formula, symmetry, system, functional, remark, result
Cu1 Ge1 P1 Te1, #160, -, PBEsol, -, mean density of states in a window of roughly ±0.2 eV centred on EF 0.331 states/eV per atom; average Fermi velocity 4.397 10⁵ m/s; G_VRH 14.66 GPa; polycrystalline Young's modulus (Hill) 41.03 GPa; elastic stiffness constant C11 81.00 GPa; elastic stiffness constant C12 69.89 GPa
Ag3 Al2 Au3, #189, -, EAM (force field), -, mean atomic volume 17.4 Å^3/atom
C2 Ge1 Sn1 V2, #156, -, r2SCAN, -, net magnetic moment μ 0.62 μ_B/atom
ordered InSe0.25S0.75, #8, "biaxially strained by +1% in the (100) plane, cell otherwise fixed", HSE06+D3(BJ), -, lowest zone-center optical phonon frequency (negative if imaginary) 46.77 cm^-1
Ge1 Ir2 Sb1, #26, -, SOGGA11, -, mean atomic volume 17.6 Å^3/atom
Ag1 Cu3 Ir1, #8, (001) in-plane biaxial strain of +1.2%, r2SCAN, -, mean atomic volume 13.5 Å^3/atom
ordered Sc0.8Ga0.2N, #87, -, PET-OMat-S (machine-learned potential), -, G_VRH 126.5 GPa; polycrystalline Young's modulus (Hill) 311.0 GPa; elastic stiffness constant C11 342.3 GPa; elastic stiffness constant C12 123.0 GPa; elastic stiffness constant C13 112.5 GPa; elastic stiffness constant C33 341.4 GPa
Ag1 Al6 Ba2 Cu1, #166, -, LDA, doubtful: it includes the strain energy of another functional's geometry, ΔHf -0.16 eV/atom
F2 Ga2 Mo1 O8 W1, #115, "+1.6% strain along [100], no Poisson relaxation", DSH, -, calculated min. direct gap 6.722 eV
Ga1 In3 S1 Se3, #8, -, HSE06+D3(BJ), -, compression modulus 34 GPa
As1 Au1 Sr2, #225, -, PET-OMat-S (machine-learned potential), -, "lattice thermal conductivity at 300 K, averaged over x, y and z 1.097 W/(m·K); isotopically pure lattice thermal conductivity κ_pure at 300 K, averaged over x, y and z 1.098 W/(m·K)"
In3 La1 N6 Sc2, #156, -, r2SCAN, -, D_calc 6.960 g/cm3; mean distance to the closest neighbouring atom 2.325 Å; unit-cell parameter a 3.344 Å; lattice constant c 16.20 Å; mean La-site bond distance (CN = 6) 2.512 Å
Rb4Br2IClF4, Amm2, -, HSE06, -, electron effective mass 1.16 m₀
Al1 Li1 Se2, #164, -, r2SCAN, -, D_calc 4.274 g/cm3; mean distance to the closest neighbouring atom 2.611 Å; unit-cell parameter a 3.686 Å; lattice constant c 6.334 Å; mean Se-site bond distance (CN = 6) 2.655 Å
Al4 Co1 Cu2 Ni1 Pt2, #8, -, WC, -, mean atomic volume 14.3 Å^3/atom
Cu1 Ta1 Ti1, #129, -, PBEsol+DMFT, -, maximum PM-phase persistent d-shell moment 0.149 μB; largest instantaneous d-electron local moment 1.641 μB; quasiparticle mass enhancement 1.088